We ran r²SCAN on the Mg2Si(111) surface (Fm-3m) (3.7 Å film) and found that its surface energy γ is 0.72 J/m².

When the Cs2PbSn2Te4(010) surface (C2/m) (4.4 Å film) is calculated with r²SCAN, the surface energy γ is 0.22 J/m².

When the (100) surface of YCuOSe (P4/nmm) (7.7 Å film) is calculated with PBEsol, the surface energy γ is 0.93 J/m².

We ran rev-vdW-DF2 on the B2TiW(010) surface (Pmc21) (9.0 Å film) (remark: doubtful: it includes the strain energy of another functional's geometry) and found that its surface energy γ is 4.33 J/m².

When the AlBiCa2O6(010) surface (P21/c) (5.6 Å film) is calculated with LDA (remark: doubtful: it includes the strain energy of another functional's geometry), the surface energy γ is 1.32 J/m².

When the (100) surface of MgAg2SiS4 (I-42m) (13.7 Å film) is calculated with MACE-MPA-0+D3(BJ) (machine-learned potential), the surface energy γ is 0.94 J/m².

When the (0001) surface of MgIn2As2 (P63/mmc) (8.6 Å film) is calculated with LDA (remark: doubtful: it includes the strain energy of another functional's geometry), the surface energy γ is 0.86 J/m².

We ran MACE-MPA-0 (machine-learned potential) on the RhRu(10-11) surface (P-3m1) (9.0 Å film) and found that its surface energy γ is 3.00 J/m².

We ran HSE06 on the Al5CoCuPt(110) surface (P4mm) (8.0 Å film) (remark: doubtful: it includes the strain energy of another functional's geometry) and found that its surface energy γ is 1.33 J/m².

When the Ga2O7Si2(010) surface (P21/c) (14.1 Å film) is calculated with r2SCAN+D3(BJ), the surface energy γ is 1.34 J/m².

We ran PBEsol on the AlNNbTi(11-20) surface (P-6m2) (6.0 Å film) and found that its surface energy γ is 2.43 J/m².

When the (001) surface of HfCoAl2 (Cmcm) (13.2 Å film) is calculated with HSE06 (remark: doubtful: it includes the strain energy of another functional's geometry), the surface energy γ is 2.19 J/m².

We ran PBEsol on the AlAu(001) surface (P4/nmm) (15.8 Å film) and found that its surface energy γ is 1.09 J/m².

We ran r2SCAN+SOC on the CaMgYZn(110) surface (P4mm) (5.0 Å film) (remark: doubtful: it includes the strain energy of another functional's geometry) and found that its surface energy γ is 0.81 J/m².

We ran LDA on the Cd2HgS2Te(010) surface (Imm2) (12.9 Å film) (remark: doubtful: it includes the strain energy of another functional's geometry) and found that its surface energy γ is 0.55 J/m².

We ran PET-OMat-S (machine-learned potential) on the GeMnNi4(100) surface (C2/m) (15.0 Å film) and found that its surface energy γ is 2.19 J/m².